DFT results

We ran ωB97X-D3(BJ) on an intermediate of the gas-phase ligand exchange ScBr3 + SiH2Cl2 → ScHBr2 + SiHBrCl2 (singlet, with both the old and the new bonds) and found that its scandium–bromine distance for the bond that the reaction cleaves is 2.65 Å, its scandium-bromine bond order from Mayer analysis for the bond that the reaction breaks is 0.54, its silicon–hydrogen distance for the bond that the reaction cleaves is 1.56 Å, its silicon-hydrogen bond order from Mayer analysis for the bond that the reaction breaks is 0.65, its distance between the Sc and H atoms that become bonded in the reaction is 1.99 Å and its MBO(Sc–H) for the bond formed during the reaction is 0.26.

We ran ωB97X-D3(BJ) on the homogeneous gas-phase protolytic reaction between ScBr<sub>3</sub> and H<sub>2</sub>O<sub>2</sub> producing Sc(OOH)Br<sub>2</sub> and HBr and found that its reacting Sc-Br bond length in reactant 1 is 2.41 Å, its MBO(Sc–Br) for the reacting bond in the first reactant is 1.12, its q<sub>Hirshfeld</sub>(Sc) in the first reactant is 0.59 e, its second reactant's reacting H–O bond length is 0.97 Å and its H–O Mayer bond order in the second reactant (reacting bond) is 0.98.

When the gas-phase ligand-exchange reaction ScBr<sub>3</sub> + SiH<sub>2</sub>I<sub>2</sub> → ScBr<sub>2</sub>I + SiH<sub>2</sub>BrI is calculated with ωB97X-D3(BJ), the reacting Sc-Br bond length in reactant 1 is 2.41 Å, the MBO(Sc–Br) for the reacting bond in the first reactant is 1.12, the q<sub>Hirshfeld</sub>(Sc) in the first reactant is 0.59 e, the second reactant's reacting Si–I bond length is 2.41 Å, the Si–I Mayer bond order in the second reactant (reacting bond) is 1.18 and the charge on the silicon centre in the second reactant by Hirshfeld partitioning is 0.24 e.